DFT results

- AgIn4 (space group I4/mmm): WC (remark: without LO-TO splitting) highest optical phonon frequency at Γ 120 cm^-1
- AgI$_4$Li$_2$Na (space group I-42m, no. 121): PET-MAD-S 1.6+D3(BJ) (machine-learned potential) (remark: without LO-TO splitting) highest optical phonon frequency at Γ 296 cm^-1
- BaSeS (space group Cmcm): rev-vdW-DF2 (remark: without LO-TO splitting) highest optical phonon frequency at Γ 345 cm^-1
- Ag2ZnGeS4 (space group Pmn21): PET-OMAD-S (machine-learned potential) (remark: without LO-TO splitting) highest optical phonon frequency at Γ 381 cm^-1
- Ba$_3$O$_6$Tc (space group C2/m, no. 12): DFT-PBEsol (remark: without LO-TO splitting) highest optical phonon frequency at Γ 721 cm^-1
- AuPd$_2$V (space group R3m, no. 160): DFT-PBEsol (remark: without LO-TO splitting) highest optical phonon frequency at Γ 299 cm^-1
- PS$_2$Sc$_4$Si (space group I-4m2, no. 119): DFT-PBEsol (remark: without LO-TO splitting) highest optical phonon frequency at Γ 375 cm^-1
- CuZr$_8$ (space group I4/mmm, no. 139): MEAM (force field) (remark: without LO-TO splitting) highest optical phonon frequency at Γ 177 cm^-1
- Co$_3$Ni$_2$Pt (space group I4$_1$/amd, no. 141): EAM (force field) (remark: without LO-TO splitting) highest optical phonon frequency at Γ 300 cm^-1
- RuSb$_2$Y (space group P4/nmm, no. 129): DFT-PBEsol (remark: without LO-TO splitting) highest optical phonon frequency at Γ 239 cm^-1
- In$_2$Mg (space group C2/c, no. 15): DFT-PBEsol (remark: without LO-TO splitting) highest optical phonon frequency at Γ 192 cm^-1
- GaLa$_2$Te (space group Cmcm, no. 63): SevenNet-l3i5 (machine-learned potential) (remark: without LO-TO splitting) highest optical phonon frequency at Γ 130 cm^-1